Simulation summary

formula, symmetry, method, remark, result
PtCuAl, #74, LAK, -, density of states within about 0.2 eV of the Fermi level 0.362 states/eV per atom
Mg2Ni10As3P, #5, HSE06, -, volume 12.9 Å³/atom
TaWSi2C4, #156, HSE06, doubtful: it includes the strain energy of another functional's geometry, formation energy 0.12 eV/atom
ZrSiC2, P63mc, SCAN, -, formation energy -0.11 eV/atom